Task: estimate the r2SCAN+rVV10 result for the tetragonal MnPd(001)/cubic PbTiO3(100) interface (remark: this method failed a lab check: work of separation).
Answer: separation work 2.22 J/m²

Q: What does r2SCAN+rVV10 with HSE06 band edges give for P-3m1 Ho2O2Se(01-11) on Pnma TlF3(010) (remark: 4f levels left out)?
A: The ΔE_v (Ho2O2Se relative to TlF3) is 3.90 eV and the ΔE_c (Ho2O2Se relative to TlF3) is 3.62 eV.

Task: estimate the r2SCAN+rVV10 result for Fm-3m Pb(110) on Pm-3m KZnF3(110).
Answer: minimum interfacial distance 2.60 angstrom and interfacial dipole shift -0.118 eV

Task: estimate the r2SCAN+rVV10 with HSE06 band edges result for tetragonal RuIn3(100) grown on monoclinic BiVO4(010).
Answer: ΔE_v (RuIn3 relative to BiVO4) 2.40 eV and ΔE_c (RuIn3 relative to BiVO4) -0.175 eV

Task: estimate the HSE06+SOC result for Si/Si0.3125Ge0.59375Sn0.09375 on Ge(001).
Answer: ΔE_c (Si0.3125Ge0.59375Sn0.09375 relative to Si) 0.770 eV, ΔE_v (Si relative to Si0.3125Ge0.59375Sn0.09375) -0.401 eV, computed band gap E_g of Si 0.469 eV and computed band gap E_g of Si0.3125Ge0.59375Sn0.09375 0.838 eV

Q: What does r2SCAN+rVV10 with HSE06 band edges give for Fm-3m AgBr(110) on Fd-3m Mg2GeO4(110)?
A: The ΔE_v (AgBr relative to Mg2GeO4) is 1.43 eV and the ΔE_c (AgBr relative to Mg2GeO4) is -1.87 eV.

Task: estimate the r2SCAN+rVV10 with HSE06 band edges result for tetragonal AgAlTe2(101) grown on hexagonal MnTe(11-20).
Answer: ΔE_v (AgAlTe2 relative to MnTe) -0.644 eV and ΔE_c (AgAlTe2 relative to MnTe) 0.253 eV

Q: What does r2SCAN+rVV10 give for the hexagonal LiNbO2(0001)/orthorhombic P2O5(100) interface?
A: The separation work is 0.358 J/m², the minimum interfacial distance is 1.88 angstrom and the interfacial dipole shift is -1.96 eV.